According to RPBE on rescaled r2SCAN geometries, the Cl–vacancy complex in Cu (Fm-3m) (equilibrium vacancies, 1 bar Cl2, compound formation excluded) (remark: not checked against measurements) has a log10 of the chlorine solubility (atoms per host atom) at 100 °C of -27.8, a log10 of the chlorine solubility (atoms per host atom) at 400 °C of -16.9 and a log10 of the chlorine solubility (atoms per host atom) at 800 °C of -11.8.
At the PBEsol on rescaled r2SCAN geometries level, Cl in an interstitial position (Cl(i)) in Ir (Fm-3m) (p(HCl) = p(H2) = 1 bar, assuming no compound formation) (remark: not checked against measurements; the small cell strains the interstitial, raising its energy) shows a log10 of the chlorine solubility (atoms per host atom) at 100 °C of -130.0, a log10 of the chlorine solubility (atoms per host atom) at 400 °C of -74.5 and a log10 of the chlorine solubility (atoms per host atom) at 800 °C of -48.7.
According to r2SCAN+rVV10 on rescaled r2SCAN geometries, Cl in an interstitial position (Cl(i)) in IrAl (Pm-3m) (p(Cl2) = 1 bar, compound formation neglected) (remark: not checked against measurements; the real crystal is probably full of vacancies, unlike this ideal one; the small cell strains the interstitial, raising its energy) has a log10 of the chlorine solubility (atoms per host atom) at 100 °C of -118.7, a log10 of the chlorine solubility (atoms per host atom) at 400 °C of -67.8 and a log10 of the chlorine solubility (atoms per host atom) at 800 °C of -44.1.
According to r2SCAN, interstitial Cl in Al3Sc (Pm-3m) (under 1 bar each of HCl and H2, if no compound forms) (remark: not checked against measurements) has a log10 of the chlorine solubility (atoms per host atom) at 100 °C of -62.3, a log10 of the chlorine solubility (atoms per host atom) at 400 °C of -36.3 and a log10 of the chlorine solubility (atoms per host atom) at 800 °C of -24.1.
At the PBEsol on rescaled r2SCAN geometries level, Cl in an interstitial position (Cl(i)) in RuAl (Pm-3m) (p(HCl) = p(H2) = 1 bar, assuming no compound formation) (remark: not checked against measurements) shows a log10 of the chlorine solubility (atoms per host atom) at 100 °C of -78.0, a log10 of the chlorine solubility (atoms per host atom) at 400 °C of -45.6 and a log10 of the chlorine solubility (atoms per host atom) at 800 °C of -30.5.
At the r2SCAN+rVV10 on rescaled r2SCAN geometries level, Cl in an interstitial position (Cl(i)) in Pd (Fm-3m) (p(HCl) = p(H2) = 1 bar, assuming no compound formation) (remark: not checked against measurements; run without spin, though r2SCAN would give the crystal moments) shows a log10 of the chlorine solubility (atoms per host atom) at 100 °C of -59.4, a log10 of the chlorine solubility (atoms per host atom) at 400 °C of -35.3 and a log10 of the chlorine solubility (atoms per host atom) at 800 °C of -24.0.
At the r2SCAN on rescaled RPBE geometries level, Cl in an interstitial position (Cl(i)) in Ni (Fm-3m) (ferromagnetic state, in equilibrium with 1 bar HCl and 1 bar H2, in the absence of compound formation) (remark: not checked against measurements; this functional tends to overestimate metals' moments) shows a log10 of the chlorine solubility (atoms per host atom) at 100 °C of -87.1, a log10 of the chlorine solubility (atoms per host atom) at 400 °C of -50.7 and a log10 of the chlorine solubility (atoms per host atom) at 800 °C of -33.7.
At the r2SCAN level, Cl in an interstitial position (Cl(i)) in ZrN (Fm-3m) (Cl kicks out one N and occupies its site, Cl2 partial pressure of 1 bar, neglecting compound formation) (remark: not checked against measurements; the small cell strains the interstitial, raising its energy) shows a log10 of the chlorine solubility (atoms per host atom) at 100 °C of -91.1, a log10 of the chlorine solubility (atoms per host atom) at 400 °C of -52.5 and a log10 of the chlorine solubility (atoms per host atom) at 800 °C of -34.5.
According to r2SCAN, Cl in an interstitial position (Cl(i)) in Ru2Al3 (I4/mmm) (p(Cl2) = 1 bar, compound formation neglected) (remark: not checked against measurements) has a log10 of the chlorine solubility (atoms per host atom) at 100 °C of -62.9, a log10 of the chlorine solubility (atoms per host atom) at 400 °C of -37.3 and a log10 of the chlorine solubility (atoms per host atom) at 800 °C of -25.3.
At the PBEsol on rescaled r2SCAN geometries level, Cl in an interstitial position (Cl(i)) in Mo3Al (Pm-3n) (p(Cl2) = 1 bar, compound formation neglected) (remark: not checked against measurements) shows a log10 of the chlorine solubility (atoms per host atom) at 100 °C of -86.4, a log10 of the chlorine solubility (atoms per host atom) at 400 °C of -50.1 and a log10 of the chlorine solubility (atoms per host atom) at 800 °C of -33.2.
At the RPBE on rescaled r2SCAN geometries level, interstitial Cl in AuAl2 (Fm-3m) (under 1 bar of Cl2, if no compound forms) (remark: not checked against measurements) shows a log10 of the chlorine solubility (atoms per host atom) at 100 °C of -37.5, a log10 of the chlorine solubility (atoms per host atom) at 400 °C of -22.2 and a log10 of the chlorine solubility (atoms per host atom) at 800 °C of -15.0.